Ga4ZnCdO8 (F-43m), ε_biax = -2.4% in the (110) plane | PBEsol | D_calc: 6.481 g/cm³ | average distance from each atom to its closest neighbor: 1.977 Å | shortest Ga nearest-neighbour distance: 1.959 Å | distance from Ga to its farthest first-shell neighbor: 2.036 Å | strain perpendicular to the (110) plane: 2.311 %
α-HScO2 (Pnma) | PBEsol | D_calc: 3.349 g/cm³ | average distance from each atom to its closest neighbor: 1.431 Å | lattice parameter a: 10.22 Å | b: 3.201 Å | unit cell dimension c: 4.727 Å | avg. NN distance at the Sc site (6 neighbors): 2.121 Å [experiment: HScO2 (orthorhombic, Cmcm): density 3020 kg/m³, or 3.02 g/cm³]
Ga2PSb (P-4m2) | PBEsol | D_calc: 5.055 g/cm³ | average distance from each atom to its closest neighbor: 2.457 Å | lattice parameter a: 4.077 Å | unit cell dimension c: 5.775 Å | avg. NN distance at the Ga site (4 neighbors): 2.501 Å
ZrHfBa2S6 (P-3m1) | PBE | D_calc: 4.729 g/cm³ | average distance from each atom to its closest neighbor: 2.732 Å | lattice parameter a: 6.924 Å | unit cell dimension c: 6.230 Å | avg. NN distance at the S site (2 neighbors): 2.556 Å